DFT results

compound & space group & system & method & remark & result & measured \\
\hline
Ag2Al2Te3S & C2 & - & DD-r2SCANH with spin-orbit coupling & - & excess of the least direct gap over the band gap by DD-r2SCANH 0.00 eV & - \\
Ba2Sc8Ir5Cu3 & I4/mmm & - & r²SCAN & - & bulk modulus 28 GPa & - \\
Hg4Zn3BeSe8 (mercury zinc beryllium selenide) & P2221 & - & G0W0 with spin-orbit coupling & - & theoretical band gap 1.2 eV & - \\
Y-Pt-Al compound Y4Pt9Al27 & C2/m & - & r²SCAN & - & density 6.83 g/cm³; energy above competing phases 67 meV/atom; cohesive energy 4.97 eV/atom; states at Fermi level 0.15 per eV per atom & - \\
scheelite-type gadolinium arsenate & - & ion: H, by: interstitial, directions: 3 & a search for hops corrected in HSE06 (with a learned potential, which alone relaxed some or all structures) & - & migration barrier for interstitial H in all three directions, by HSE06 0.46 eV & - \\
K23Tl(CN2)12 & Cm & - & derived from HSE06, and from the study of self-trapping (r2SCAN, with the carrier's self-interaction removed) & - & theoretical band gap less the depth of the self-trapped hole's level 2.92 eV & - \\
RbBa2Sr2Ca2H5S4 & Ccce & - & r2SCAN+U ΔSCF, scaled to measurement & - & estimated energy of Ce³⁺'s lowest 4f-5d absorption 2.07 eV & - \\
Ni-Cu-Al compound NiCu3Al4 & Im-3m & - & r²SCAN & - & shear modulus 59 GPa; Young's modulus 157 GPa & - \\
cubic La2O3 & Ia-3 & - & HSE & - & theoretical band gap 5.0 eV & La2O3 (C-form, Ia-3): optical gap 5.6 eV (film, onset of strong absorption, UV absorption edge) \\
BaFeO2 (barium iron oxide) & P42/mmc & - & r2SCAN+U & - & lead of parallel spins over the best other order -121 meV per magnetic atom & - \\
Sr3ZrSi2O9 & P-3m1 & (10-10) face & r²SCAN & - & surface energy 0.5 J/m2 & - \\
Ag8Mn7ThF48 (silver manganese thorium fluoride) & P1 & - & r2SCAN+U & - & energy of formation -2.2 eV/atom & - \\
SrLa22ThOTe47 & P1 & - & r²SCAN & - & energy of formation -1.6 eV/atom & - \\
Cd4Al6Te13 (cadmium aluminum telluride) & I-43m & - & HSE06+D3 & - & energy of formation -0.3 eV/atom & - \\
AcNiGe & P4/nmm & - & GGA-PBEsol & - & net moment 0.0 μB/atom & - \\
Zr8Ge8Sb2AsTe5 & P4mm & - & r²SCAN & - & volume 21 Å³/atom & - \\
Sb3Se2 & R-3m & - & r2SCAN+rVV10 & - & volume 28 Å³/atom & - \\
CsCu2TaS4 (cesium copper tantalum sulfide) & Ama2 & - & r2SCAN+rVV10 & - & net moment 0.0 μB/atom & - \\
LiSr7Ir16O48 (lithium strontium iridium oxide) & Cm & - & r²SCAN & - & energy above competing phases 32 meV/atom & - \\
Lu-Ta-Re-Os compound LuTa4Re3Os2 & P4/mmm & - & r²SCAN & - & net moment 0.0 μB/atom & - \\
Ir-Cu compound IrCu & R-3m & - & r²SCAN & the magnetic order is undecided & largest atomic moment 0.25 μB; magnetisation 0.13 T; size of the spin polarisation at Fermi level 9 %; lead of parallel spins over the best other order 1 meV per magnetic atom & - \\
Cd2GeSiAs4 & I-4 & - & r2SCAN+rVV10 & - & energy of formation -0.2 eV/atom & - \\
Ti-Al-Sn compound Ti5AlSn3 & P63/mcm & - & r²SCAN & - & density 6.32 g/cm³; energy above competing phases -24 meV/atom; cohesive energy 4.52 eV/atom; states at Fermi level 0.61 per eV per atom & - \\
SnMo2F8 (tin molybdenum fluoride) & P-1 & - & r²SCAN & - & volume 17 Å³/atom & - \\
Ca2Ta3N6 & P-31m & - & r²SCAN & - & energy of formation -1.2 eV/atom & - \\
CsAg2Te2 (cesium silver telluride) & P4/nmm & - & r²SCAN & −0.44 eV on another face & adsorption energy of COOH by r2SCAN -0.95 eV & - \\
TlIn2O4 (thallium indium oxide) & Fd-3m & - & r²SCAN & - & density 7.96 g/cm³; cohesive energy 4.08 eV/atom; states at Fermi level 0.32 per eV per atom & - \\
Pd5S (palladium sulfide) & I4/m & face: (1 0 1) & RPBE & on (101) & potential of zero charge in RPBE -0.14 V; double layer's capacitance in RPBE 15.0 μF/cm² & - \\
Mn-Fe-Sn compound Mn3Fe9Sn8 & R-3m & (10-11) face & r²SCAN & - & work function 4.3 eV & - \\
Sc6Ni15Si7 (scandium nickel silicide) & R-3m & - & r²SCAN & the magnetic order is undecided & largest atomic moment 0.04 μB; magnetisation 0.02 T; size of the spin polarisation at Fermi level 2 %; lead of parallel spins over the best other order 3 meV per magnetic atom & - \\
NaLa5S8 (sodium lanthanum sulfide) & I-4 & face: (0 0 1) & r2SCAN+rVV10 & - & mean surface energy of the equilibrium shape 0.88 J/m²; share of the equilibrium shape on its main form of face 31 %; flatness of the equilibrium shape 1; elongation of the equilibrium shape 1.08; sphericity of the equilibrium shape 0.96; formation energy of a 5 nm particle -2.279 eV per atom & - \\
C11b niobium disilicide & - & (102) face & r²SCAN & - & work function 4.6 eV & NbSi2 (P6222): work function 4.19 eV (298 K) \\